First-principles data

zinc-blende SiGe in F-43m, vacancy of Si, an ordered alloy, charge -3, spin 1/2, about C2v symmetry, nucleus: Ge with 4 Si at 2.41 to 2.43 Å, 4.18 Å from the atom with the most spin, mean of 2 alike by DD-PBE0 on HSE06 geometries (remark: rough, as it's sensitive to the k-mesh; the isotropic part lacks core polarization) -> a_iso(⁷³Ge) -8.91 MHz, ⁷³Ge axial hyperfine parameter b (defined by A∥ = a + 2b) -1.59 MHz